DFT results

transition-state theory on HSE06-D3(BJ)//r²SCAN+rVV10 run on non-crystalline HfO2 with an areal fluorine density of 6.7 atoms nm⁻², reaction Mo(CO)6 → Mo(CO)5* + CO, 1.19 nm² supercell, gas pressure 10 Pa (remark: r2SCAN+rVV10 missed its lab check on sticking probabilities; includes a rearrangement of the surface; one patch of a glass that a learned potential made; the slab has a lower form) finished: Arrhenius activation energy of the reaction from the adsorbed state at 250 °C = 1.45 eV, log10 of the rate constant from the adsorbed state in s⁻¹ at 250 °C = -1.0
transition-state theory on optB88-vdW//r²SCAN+rVV10 run on wurtzite CoO(0001) with 5.7 bridging OH per nm² (a model of cobalt's native oxide), tricarbonyl(trimethylenemethane)ruthenium adsorbed on a full inhibitor layer of 3-hexyne (bound by hexyne + H* → C6H11*; 2.8 per nm²), less one molecule per cell,, 1.40 nm² cell, gas at 10 Pa (remark: not checked against measurements; this method nearly closes the oxide's gap; with estimated vibrations) finished: base-10 logarithm of the equilibrium fractional coverage of the intact adsorbate at 250 °C, without reactions = -6.7
transition-state theory on rev-vdW-DF2//r²SCAN+rVV10 run on clean TiN(100) surface, reaction Ru(EtCp)2 → C14H17Ru* + H* (by C-H scission, on the surface's metal atoms; Ru(EtCp)2 = bis(ethylcyclopentadienyl)ruthenium) at a full inhibitor layer of octylphosphonic acid (bound by OctPO3H2 → PC8H18O3* + ½ H2; 5.0 per nm²), less one molecule per cell,, 1.78 nm² supercell, gas pressure 10 Pa (remark: not checked against measurements; a lower path may exist; from a constrained structure, not a true saddle; with estimated vibrations) finished: log10 of the reactive sticking coefficient at 250 °C = -35.3
r²SCAN+rVV10 run on a-Si3N4 with 4.3 NH2/nm² and 4.3 NH/nm², reaction N-H* + Hf(NMe2)4 → N-Hf(NMe2)3* + HNMe2 (Hf(NMe2)4 = tetrakis(dimethylamido)hafnium) at a full inhibitor layer of phenol (bound by phenol → C6H5O* + H*; 1.7 per nm²), in-plane cell area 1.16 nm² (remark: not checked against measurements; its edge-sharing tetrahedra may be unusually reactive; one patch of a glass that a learned potential made; the slab has a lower form) finished: E_TS relative to the separated reactants = -0.26 eV, surface reaction barrier starting from the adsorbed state = 0.87 eV, ΔE_TS = E_TS(with inhibitor) − E_TS(without inhibitor), best site on each surface = 0.65 eV, adsorbed-product state energy with respect to the isolated reactants = -0.82 eV, energy of the separated products relative to the separated reactants = -0.95 eV
transition-state theory on optB88-vdW//r²SCAN+rVV10 run on bare (111) face of platinum, reaction Ru(acac)2(CO)2 → C12H13O6Ru* + H* (by C-H scission; Ru(acac)2(CO)2 = bis(acetylacetonato)dicarbonylruthenium), 1.67 nm² supercell, gas pressure 10 Pa (remark: r2SCAN+rVV10 missed its lab check on sticking probabilities; its electronic state is in doubt) finished: log10 of the reactive sticking coefficient at 250 °C = 0.0
transition-state theory on rev-vdW-DF2//r²SCAN+rVV10 run on amorphous WO3 surface bearing 4.1 OH groups per square nanometer, a model of the native oxide on W metal, reaction Mo(MeCp)(CO)2(NO) → Mo(CO)2(NO)* + MeCp* (Mo(MeCp)(CO)2(NO) = dicarbonyl(methylcyclopentadienyl)(nitrosyl)molybdenum), 1.46 nm² supercell, gas pressure 10 Pa (remark: this method missed its lab check on sticking probabilities; from a constrained structure, not a true saddle; one patch of a glass that a learned potential made; with estimated vibrations) finished: log10 of the rate constant from the adsorbed state in s⁻¹ at 250 °C = -1.0
transition-state theory on optB88-vdW//r²SCAN+rVV10 run on bare (111) face of copper, reaction HfCl4 → HfCl3* + Cl* at a full inhibitor layer of acetic acid (bound by AcOH → C2H3O2* + ½ H2; 6.7 per nm²), 1.48 nm² supercell, gas pressure 10 Pa (remark: not checked against measurements; from a constrained structure, not a true saddle; the inhibitors move aside, over an unknown barrier; the top may be a constrained point on the way into the layer; with estimated vibrations) finished: log k_b (base 10, backward reaction, s⁻¹) at 250 °C = 0.1
r²SCAN+rVV10 run on amorphous SiO2 surface with an OH density of 4.1 nm⁻², reaction O-[C3H9Si]* + Cu(dmap)2 → O-Cu(dmap)* + [C3H9Si]dmap (Cu(dmap)2 = bis(1-dimethylamino-2-propoxo)copper) at a full inhibitor layer of (dimethylamino)trimethylsilane (bound by SiMe3(NMe2) + H* → SiC3H9* + C2H7N; 2.8 per nm²), less one molecule per cell,, in-plane cell area 1.45 nm² (remark: an unconfirmed saddle; one patch of a glass that a learned potential made; the slab has a lower form) finished: shorter reacting Si-O distance at the transition state = 1.77 Å, longer of the two Si-O distances involved in the reaction at the transition state = 2.31 Å, shorter reacting Cu-O distance at the transition state = 1.87 Å, longer of the two Cu-O distances involved in the reaction at the transition state = 2.45 Å, reacting Cu-N distance at the transition state = 2.13 Å
transition-state theory on rev-vdW-DF2//r²SCAN+rVV10 run on hydroxylated monoclinic ZrO2(-111), with 4.5 bridging OH per nm², MoCl5 adsorbed on a full inhibitor layer of ethanol (bound by EtOH + OH* → C2H5O* + H2O; 4.5 per nm²), 1.33 nm² cell, gas at 10 Pa (remark: not checked against measurements; with estimated vibrations) finished: base-10 logarithm of the equilibrium fractional coverage of the intact adsorbate at 400 °C, without reactions = -9.5
transition-state theory on rev-vdW-DF2//r²SCAN+rVV10 run on Si0.5Ge0.5(100)-(2×1) with the dangling bond of each dimer atom saturated by one H, (tert-butyl)phosphine adsorbed, 1.22 nm² supercell, gas pressure 10 Pa (remark: not checked against measurements; one random arrangement of the alloy) finished: base-10 logarithm of the equilibrium fractional coverage of the intact adsorbate at 250 °C, without reactions = -9.5
r²SCAN+rVV10 run on hydroxylated (0001) surface of wurtzite ZnO with 5.6 bridging OH groups per nm², reaction Ru(EtCp)2 → Ru(EtCp)* + EtCp* (Ru(EtCp)2 = bis(ethylcyclopentadienyl)ruthenium) at a full inhibitor layer of butanethiol (bound by BuSH + OH* → C4H9S* + H2O; 5.5 per nm²), in-plane cell area 1.44 nm² (remark: not checked against measurements; from a constrained structure, not a true saddle; the polar slab has an unscreened field) finished: E_TS relative to the separated reactants = 9.49 eV, surface reaction barrier starting from the adsorbed state = 9.98 eV, ΔE_TS = E_TS(with inhibitor) − E_TS(without inhibitor), best site on each surface = 9.06 eV
optB88-vdW//r²SCAN+rVV10 run on Ru(0001) surface covered by disordered RuO2 with 3.8 OH/nm² (Ru native-oxide model), reaction HfCp(OMe)3 → Hf(OMe)3* + C5H5* (HfCp(OMe)3 = (cyclopentadienyl)trimethoxohafnium), in-plane cell area 1.57 nm² (remark: r2SCAN+rVV10 missed its lab check on barriers; a lower path may exist; includes a change of the surface's moments; includes a rearrangement of the surface; its electronic state is in doubt; one patch of a glass that a learned potential made) finished: surface reaction barrier starting from the adsorbed state = 1.59 eV
transition-state theory on optB88-vdW//r²SCAN+rVV10 run on bare (0001) face of ruthenium, reaction HfCp(NMe2)3 → C11H22HfN3* + H* (by C-H scission; HfCp(NMe2)3 = (cyclopentadienyl)tris(dimethylamido)hafnium) at a full inhibitor layer of benzenethiol (bound by PhSH → C6H5S* + ½ H2; 1.9 per nm²), less one molecule per cell,, 1.57 nm² supercell, gas pressure 10 Pa (remark: not checked against measurements; an unconfirmed saddle; assumes that the H is carried off; the inhibitors move aside, over an unknown barrier; with estimated vibrations) finished: log10 of net reaction events per site per second at 150 °C, disregarding competing reactions = 4.1, log10 of net reaction events per site per second at 250 °C, disregarding competing reactions = 3.7, log10 of net reaction events per site per second at 350 °C, disregarding competing reactions = 2.2
rev-vdW-DF2//r²SCAN+rVV10 run on bare (110) face of tungsten, reaction W(CO)6 → W(CO)5* + CO* at a full inhibitor layer of aniline (bound by aniline → C6H6N* + ½ H2; 2.7 per nm²), less one molecule per cell,, in-plane cell area 1.48 nm² (remark: not checked against measurements; other bonds change too) finished: adsorbed-product state energy with respect to the isolated reactants = -3.64 eV
optB88-vdW//r²SCAN+rVV10 run on amorphous TiO2 surface with an OH density of 4.1 nm⁻², reaction Ru(acac)2(CO)2 → RuC12H14O6* (in which its C bonds to the surface's O; Ru(acac)2(CO)2 = bis(acetylacetonato)dicarbonylruthenium), in-plane cell area 1.46 nm² (remark: not checked against measurements; one patch of a glass that a learned potential made) finished: adsorbed-product state energy with respect to the isolated reactants = -0.64 eV
transition-state theory on HSE06-D3(BJ)//r²SCAN+rVV10 run on a-Ta2O5 (4.7 OH/nm²) bearing O-MoO2Br* from O-H* + MoO2Br2 → O-MoO2Br* + HBr, H2 adsorbed, in-plane cell area 1.27 nm² (remark: not checked against measurements; one patch of a glass that a learned potential made; the precursor's own reaction is doubtful; the reference surface relaxed to a lower form; the slab has a lower form) finished: Arrhenius activation energy E_a,des for desorption of the intact molecule, T = 250 °C = 0.04 eV, log10 of the rate constant for non-dissociative desorption in s⁻¹ at 150 °C = 11.9, log10 of the rate constant for non-dissociative desorption in s⁻¹ at 250 °C = 12.0, log10 of the rate constant for non-dissociative desorption in s⁻¹ at 350 °C = 12.1, log10 of the rate constant for non-dissociative desorption in s⁻¹ at 450 °C = 12.1